Task: estimate the r²SCAN+rVV10 result for Ba9Sb3N2 (space group P-3m1).
Answer: ħω_p 2.63 eV, rms Fermi velocity ⟨v_F²⟩^(1/2) 4.40 ×10⁵ m/s, resistivity–mean free path product (ρλ) 32.4 ×10⁻¹⁶ Ω m², plasma frequency along the direction where it is lowest 2.45 eV, maximum plasma frequency 2.71 eV and product of resistivity and electron mean free path along the most favourable axis 29.9 ×10⁻¹⁶ Ω m²

Q: What does r²SCAN give for LaSc5Ru6 (space group Immm)?
A: The ħω_p is 4.24 eV, the rms Fermi velocity ⟨v_F²⟩^(1/2) is 4.85 ×10⁵ m/s, the resistivity–mean free path product (ρλ) is 14.0 ×10⁻¹⁶ Ω m², the plasma frequency along the direction where it is lowest is 3.35 eV, the maximum plasma frequency is 5.13 eV and the product of resistivity and electron mean free path along the most favourable axis is 10.1 ×10⁻¹⁶ Ω m².

Task: estimate the r²SCAN+rVV10 result for AuBiSb (space group P213).
Answer: ħω_p 4.80 eV, rms Fermi velocity ⟨v_F²⟩^(1/2) 7.56 ×10⁵ m/s and resistivity–mean free path product (ρλ) 16.9 ×10⁻¹⁶ Ω m²

Q: What does r²SCAN give for MgScNb2N4 (magnesium scandium niobium nitride) (space group #10)?
A: The ħω_p is 5.26 eV, the rms Fermi velocity ⟨v_F²⟩^(1/2) is 5.45 ×10⁵ m/s, the resistivity–mean free path product (ρλ) is 10.5 ×10⁻¹⁶ Ω m², the plasma frequency along the direction where it is lowest is 3.50 eV, the maximum plasma frequency is 5.98 eV and the product of resistivity and electron mean free path along the most favourable axis is 8.20 ×10⁻¹⁶ Ω m².

Task: estimate the r²SCAN result for CsCl-type TmAu.
Answer: ħω_p 6.00 eV, rms Fermi velocity ⟨v_F²⟩^(1/2) 8.08 ×10⁵ m/s and resistivity–mean free path product (ρλ) 11.6 ×10⁻¹⁶ Ω m²

Q: What does r²SCAN give for Ba4PdGa3 (space group Pmm2)?
A: The ħω_p is 2.26 eV, the rms Fermi velocity ⟨v_F²⟩^(1/2) is 2.61 ×10⁵ m/s, the resistivity–mean free path product (ρλ) is 27.7 ×10⁻¹⁶ Ω m², the plasma frequency along the direction where it is lowest is 1.50 eV, the maximum plasma frequency is 2.90 eV and the product of resistivity and electron mean free path along the most favourable axis is 18.9 ×10⁻¹⁶ Ω m².

Task: estimate the r²SCAN result for Y2ScCu6 intermetallic (space group #191).
Answer: ħω_p 5.37 eV, rms Fermi velocity ⟨v_F²⟩^(1/2) 5.73 ×10⁵ m/s, resistivity–mean free path product (ρλ) 10.9 ×10⁻¹⁶ Ω m², plasma frequency along the direction where it is lowest 4.41 eV, maximum plasma frequency 5.79 eV and product of resistivity and electron mean free path along the most favourable axis 9.89 ×10⁻¹⁶ Ω m²

Task: estimate the r²SCAN result for Y4Sn2N (space group I4/mmm).
Answer: ħω_p 2.21 eV, rms Fermi velocity ⟨v_F²⟩^(1/2) 2.43 ×10⁵ m/s, resistivity–mean free path product (ρλ) 27.4 ×10⁻¹⁶ Ω m², plasma frequency along the direction where it is lowest 1.99 eV, maximum plasma frequency 2.31 eV and product of resistivity and electron mean free path along the most favourable axis 24.8 ×10⁻¹⁶ Ω m²

Q: What does r²SCAN give for CaNiCuGe2 (calcium nickel copper germanide) (space group #119)?
A: The ħω_p is 5.58 eV, the rms Fermi velocity ⟨v_F²⟩^(1/2) is 6.33 ×10⁵ m/s, the resistivity–mean free path product (ρλ) is 10.6 ×10⁻¹⁶ Ω m², the plasma frequency along the direction where it is lowest is 5.36 eV, the maximum plasma frequency is 5.99 eV and the product of resistivity and electron mean free path along the most favourable axis is 10.4 ×10⁻¹⁶ Ω m².

Q: What does r²SCAN give for Ca2Pt3CuSb4 (space group P-4m2)?
A: The ħω_p is 4.04 eV, the rms Fermi velocity ⟨v_F²⟩^(1/2) is 6.89 ×10⁵ m/s, the resistivity–mean free path product (ρλ) is 22.4 ×10⁻¹⁶ Ω m², the plasma frequency along the direction where it is lowest is 3.41 eV, the maximum plasma frequency is 4.32 eV and the product of resistivity and electron mean free path along the most favourable axis is 19.3 ×10⁻¹⁶ Ω m².

Task: estimate the r²SCAN result for Ba3Pt4Zn7 intermetallic (space group #12).
Answer: ħω_p 3.18 eV, rms Fermi velocity ⟨v_F²⟩^(1/2) 4.60 ×10⁵ m/s, resistivity–mean free path product (ρλ) 24.5 ×10⁻¹⁶ Ω m², plasma frequency along the direction where it is lowest 2.09 eV, maximum plasma frequency 3.67 eV and product of resistivity and electron mean free path along the most favourable axis 19.0 ×10⁻¹⁶ Ω m²

Q: What does r²SCAN give for Ca2Zn2Ge (calcium zinc germanide) (space group #12)?
A: The ħω_p is 2.79 eV, the rms Fermi velocity ⟨v_F²⟩^(1/2) is 4.80 ×10⁵ m/s, the resistivity–mean free path product (ρλ) is 32.0 ×10⁻¹⁶ Ω m², the plasma frequency along the direction where it is lowest is 1.88 eV, the maximum plasma frequency is 3.54 eV and the product of resistivity and electron mean free path along the most favourable axis is 20.7 ×10⁻¹⁶ Ω m².

Task: estimate the r²SCAN+rVV10 result for CsYbGeTe3 (space group Cmcm).
Answer: ħω_p 1.69 eV, rms Fermi velocity ⟨v_F²⟩^(1/2) 2.02 ×10⁵ m/s, resistivity–mean free path product (ρλ) 72.7 ×10⁻¹⁶ Ω m², plasma frequency along the direction where it is lowest 0.20 eV, maximum plasma frequency 2.89 eV and product of resistivity and electron mean free path along the most favourable axis 28.4 ×10⁻¹⁶ Ω m²

Q: What does r²SCAN give for TaCo4Al5 intermetallic (space group #123)?
A: The ħω_p is 3.34 eV, the rms Fermi velocity ⟨v_F²⟩^(1/2) is 4.16 ×10⁵ m/s, the resistivity–mean free path product (ρλ) is 20.0 ×10⁻¹⁶ Ω m², the plasma frequency along the direction where it is lowest is 3.20 eV, the maximum plasma frequency is 3.41 eV and the product of resistivity and electron mean free path along the most favourable axis is 19.3 ×10⁻¹⁶ Ω m².

Q: What does r²SCAN give for Ag2AuSb (silver gold antimonide) (space group #123)?
A: The ħω_p is 7.49 eV, the rms Fermi velocity ⟨v_F²⟩^(1/2) is 11.9 ×10⁵ m/s, the resistivity–mean free path product (ρλ) is 10.7 ×10⁻¹⁶ Ω m², the plasma frequency along the direction where it is lowest is 6.91 eV, the maximum plasma frequency is 7.77 eV and the product of resistivity and electron mean free path along the most favourable axis is 10.2 ×10⁻¹⁶ Ω m².

Task: estimate the r²SCAN result for TiVCr intermetallic (space group #63).
Answer: ħω_p 3.54 eV, rms Fermi velocity ⟨v_F²⟩^(1/2) 2.51 ×10⁵ m/s, resistivity–mean free path product (ρλ) 10.7 ×10⁻¹⁶ Ω m², plasma frequency along the direction where it is lowest 2.40 eV, maximum plasma frequency 4.39 eV and product of resistivity and electron mean free path along the most favourable axis 6.64 ×10⁻¹⁶ Ω m²